Computed values

formula	space group	method	net magnetic moment μ [μB/atom]
Sb2Sr2CaFe2O8	I4/mmm	DFT-LDA	0.4